compound, case, theory, remark, standard ΔG at 25 °C [kJ/mol]
"aqueous conversion of [Ru(C3H6NO2)(H2O)4]²⁺ (octahedral, doublet, ligand bound by 1 amine N and 1 carboxyl O) to [Ru(C3H7NO2)(OH)(H2O)4]²⁺ (octahedral, doublet, ligand bound by 1 carboxyl O, protonated at amine N)", "balanced by liquid water; ligand, in any protonation state: L-alaninate", r2SCAN-D4/SMD//B3LYP-D4 with no outer waters, not checked against measurements, 14.2